[HSE06 on r2SCAN+rVV10 geometries] tetragonal (P42/nmc) HfO2 co-doped with Al on 6.25% and Y on 6.25% of the cation sites, with compensating vacancies on 3.12% of the O sites, fully relaxed Hf28Al2Y2O62 supercell, one special quasi-random structure (remark: not checked against measurements; the polar phase is strongly distorted; the tetragonal cell is distorted, and is tetragonal only on average): highest occupied energy level vs. that of the polar Pca2_1 polymorph, aligned on the anions = -0.01 eV, anion-aligned conduction band edge, with the polar Pca21 phase's conduction band edge as zero = 0.14 eV
[r2SCAN-D4/SMD//B3LYP-D4] aqueous-phase hydrolysis of the Ge-Si linkage by water in the Ge(OH)3-SiH3 cluster representing SiGe, 3 additional explicit water molecules, pure water, associative mechanism (remark: this method missed its lab check; the change with temperature is unreliable; ωB97M-V's barriers for Ge and SiGe are far above those from measured etch rates): log10 k (Eyring, per bond, k in s⁻¹, 80 °C, pure water) = -12.1, log10 k (Eyring, per bond, k in s⁻¹, 160 °C, pure water) = -9.1
[RPBE//rev-vdW-DF2] the reaction 3/2 [RhCl(CO)2]2(g) + 11/4 Si2H6(g) → Rh3Si4(s) + 3/2 SiCl2(g) + 6 CO(g) + 33/4 H2(g) (remark: this method missed its lab check, putting depositions too far uphill): electronic energy change of the reaction, ΔE = -0.28 eV, Gibbs free energy of reaction at 200 °C and 1 bar partial pressure of each gas = -7.62 eV, Gibbs free energy of reaction at 300 °C and 1 bar partial pressure of each gas = -9.00 eV, Gibbs free energy of reaction at 400 °C and 1 bar partial pressure of each gas = -10.37 eV
[HSEsol] α-Al2O3 (space group #167), Mg_Al, ground-state structure at each charge state q (remark: the supercell may bias an open shell's anisotropy; not checked against measurements): dE_f/dε for biaxial strain in the (001) plane, tension positive, q = 0 = -156 meV/%, lowest slope of formation energy vs. tensile strain among defect orientations, uniaxial stress along [100], charge 0 = -56 meV/%, dE_f/dε for uniaxial stress ∥ [100] (ε > 0 in tension, q = 0, max. over orientations) = -55 meV/%
[HISS] near-interfacial V_O in an amorphous HfO2/In3GaZn2O8 bilayer, both layers amorphous, interface 1, depth 4.4 Å into a-HfO2, 3 hafnium neighbors (remark: one site in one model; one charge is only metastable; the defect moves or rebonds away from this site; not converged with the cell's size; a lower structure may be missing; the same calculation in HSE06 missed its lab check): defect level (+2/+1) above EV of a-In3GaZn2O8 = 6.01 eV, defect level (+2/0) above EV of a-In3GaZn2O8 = 4.82 eV
[LAK on r2SCAN geometries] F-43m 3C-SiC with In impurities filling 3.7% of the C sites (N_In = 1.8×10²¹ cm⁻³), periodic charge-neutral doping, pristine r2SCAN lattice constants, SOC not included (remark: not checked against measurements): computed intrinsic band gap of the host material = 2.132 eV
[transition-state theory on r2SCAN+rVV10] borophosphosilicate glass with three B and two P to 14 Si (modelled as Si28B6P4O75), reaction P=O + HF → P(F)-OH of one molecule with one P=O bond, at one 1.45 Å bond picked as typical, with the attacked P bonded to O at 1.45, O at 1.54, O at 1.57 and O at 1.60 Å, and the double bond's O to 1 P (remark: not checked against measurements; the glass is a bond-switching model; other bonds change too; the highest of 2 saddles; no tunnelling or back reaction): log10 of the pre-exponential factor in s⁻¹ at 900 °C, including the zero-point contribution = 12.3
[r²SCAN] single SnTe sheet adopting the SnS crystal structure, +2% in-plane biaxial strain, relaxed starting from a polar phase (remark: not checked against measurements): in-plane lattice constant along armchair = 4.783 Å, zigzag lattice parameter azz = 4.595 Å, geometric thickness (between the outermost planes of atomic centers) = 2.93 Å, polar displacement of the metal atoms along the armchair direction = 0.376 Å, 2D electric polarization in the plane of the sheet = 295 pC/m, mean effective charge of a metal cation over its polar off-centre shift = 5.4 e
[ωB97M-V//ωB97X-D3(BJ)] the gas-phase dissociation Mo(NtBu)H2⁺ → Mo(NtBu)H⁺ + H (remark: not checked against measurements): energy change on dissociation at 0 K = 2.52 eV
[r2SCAN ΔSCF on r2SCAN+rVV10 geometries] clean Si(100)-p(2×2) surface with asymmetric dimers, N atom (bonded to 2 C and Si, and to Si of the surface) of intact adsorbed SiH3(NMe2), surface coverage 0.85 nm⁻² (remark: not checked against measurements; at best metastable, as a reacted form is lower): core-level N 1s binding-energy shift (relative to N bonded to 2 C and Si in gaseous SiH3(NMe2)) = 0.79 eV, initial-state part of the N 1s shift (relative to N bonded to 2 C and Si in gaseous SiH3(NMe2)) = 3.17 eV, final-state (screening) part of the N 1s shift (relative to N bonded to 2 C and Si in gaseous SiH3(NMe2)) = -2.38 eV
[LAK + Boltzmann transport with a constant mean free path] Pd5In3 (space group #55), at the r2SCAN equilibrium geometry, lattice constants ordered c < a < b (remark: the same calculation in r2SCAN missed its lab check; the mean Hall coefficient's sign depends on the scattering that is assumed): Hall carrier concentration nH at 295 K (from the magnitude of the mean RH) = 3.23 ×10²² cm⁻³, μH(295 K) per nm of mean free path = 1.25 cm² V⁻¹ s⁻¹
[B2GP-PLYP-D3(BJ)//ωB97X-D3(BJ)] the gas-phase dissociative electron attachment e⁻ + MoCl3(OEt) → MoCl2(OEt) + Cl⁻ (remark: not checked against measurements): thermochemical threshold Eth(0 K) = -0.04 eV